Computed values

Crystal; Space group; Theory; Result
β-Al2Te3; P21/c; r²SCAN+rVV10; "pressure derivative of the band gap -117 meV/GPa; calculated band gap volume deformation potential 2.01 eV; calculated slope of the minimum direct gap vs. ln(V/V_0) 2.64 eV; B 17.1 GPa"
Mg₃Rh₃Ga₂B; P-62m, #189; r2SCAN meta-GGA; "n(B 2p) per atom summed over filled states 2.6; boron 2p band centre (filled states only, Fermi level at zero) -4.19 eV"
Ca₆Ag₂Au; Immm, #71; r2SCAN meta-GGA; N(E_F) 0.81 per eV per atom
K₂U₂O₇ (potassium diuranate); P2₁/c, #14; r2SCAN meta-GGA; "Pugh ratio (K/G) 1.78; longitudinal wave speed c_L 4.35 km s⁻¹; transverse acoustic velocity 2.47 km s⁻¹; Debye-averaged speed of sound 2.74 km s⁻¹; Θ_D 319 K; minimum lattice thermal conductivity 0.79 W/m-K"